N12 predicts that a neutral ruthenium-on-yttrium antisite in YRuPO (P4/nmm) (32-atom cell) (remark: doubtful: the average over energy may be far from the value at the Fermi level itself, and can even change the other way) has an electronic DOS in a window of about ±0.4 eV centered on the Fermi energy of 0.361 states/eV per atom.
HSE06 gives a neutral missing sulfur atom in ordered In1.5Ga0.5S1.5Se1.5 (R3) (40-atom cell, from the pure elements) (remark: doubtful: it includes the strain energy of another functional's geometry) a ΔEf of 1.9 eV.
AK13 predicts that a silicon substitutional on arsenic (site 1 of 2) in ordered AlP0.375As0.25Sb0.375 (Cm) (1 in 4) has a computed largest gap near EF of 1.730 eV and a computed E_gap (HOMO-LUMO) of 0.000 eV.
PBEsol gives ScHfIrCo (F-43m) a mean atomic volume of 16 Å3/atom.
PBEsol+DMFT gives a neutral missing manganese atom in MnNiZn6 (P4/mmm) (32-atom cell) a largest paramagnetic-state d-shell local moment at long times of 2.791 μB and a highest instantaneous on-site magnetic moment of the d electrons of 3.049 μB.
PBEsol gives NpO (Fm-3m) (remark: doubtful) an electronic DOS in a window of about ±0.4 eV centered on the Fermi energy of 1.974 states/eV per atom and a spin polarization P close to the Fermi level of 72.94 %.
r²SCAN+rVV10 gives a Mo2IrNiGe2(001) slab (P-4m2) (18.9 Å film) an electronic DOS in a window of about ±0.2 eV centered on the Fermi energy of 0.665 states/eV per atom, a spin polarization P close to the Fermi level of -0.68 % and a maximum site-projected spin moment of 0.887 μB.
r²SCAN+SOC gives a neutral Sn vacancy (site 2 of 2) in MgCd2Sn2Se5 (Cm) (30-atom cell, from the pure elements) (remark: doubtful: it includes the strain energy of another functional's geometry) a ΔEf of 0.4 eV.